DFT results

Within PBEsol ΔSCF on r2SCAN+rVV10 geometries, a Si atom (bonded to 3 H and N, and to 2 W of the surface) of intact adsorbed trisilylamine on W(110) (clean surface) (coverage 0.88 per nm²) (remark: not checked against measurements; partly dissociated, with a bond stretched by over 18%; at best metastable, as a reacted form is lower) is found to have a Si 2p3/2 CLS (reference: Si bonded to 3 H and N in SiH3(NSi2H6) gas, WF of the adsorbate-free surface added) of -1.69 eV.
A Si atom (in Cl2Si; bonded to 2 Cl, and to 3 Ir of the surface) of reacted Si2Cl6 (split into Cl2Si (on Ir), Cl3Si (on Ir) and Cl (on Ir)) on Ir(111) (clean surface) (coverage 0.98 per nm²) was studied in PBEsol ΔSCF on r2SCAN+rVV10 geometries (remark: not checked against measurements; other products may be lower), where its binding-energy shift ΔEB of the Si 2p3/2 level from that of Si bound to 3 Cl and one Si in gaseous Si2Cl6 after addition of the adsorbate-free surface's work function φ equals -2.91 eV.
A Si atom (bonded to 2 H and I, and to N of the surface) of intact adsorbed SiH2I2 on a-Si3N4 with 4.3 NH2/nm² and 4.3 NH/nm² (coverage 0.86 per nm²) was studied in HSE06 ΔSCF on r2SCAN+rVV10 geometries (remark: not checked against measurements; one small patch, and a learned potential made the glass; the surface is metastable, as it has a lower form; partly dissociated, with a bond stretched by over 18%), where its Si 2p3/2 CLS (reference: Si bonded to 2 H and 2 I in SiH2I2 gas) equals -2.80 eV.
Within HSE06 ΔSCF on r2SCAN+rVV10 geometries, a Si atom (bonded to 2 Cl, and to O of the surface) of intact adsorbed SiCl2 on (101)-oriented α-cristobalite SiO2 with a single-silanol surface concentration of 4.9 × 10¹⁴ cm⁻² (coverage 0.61 per nm²) (remark: not checked against measurements; at best metastable, as a reacted form is lower) is found to have a Si 2p3/2 chemical shift referenced to the silicon atom bonded to 2 Cl in the free SiCl2 molecule of -1.43 eV.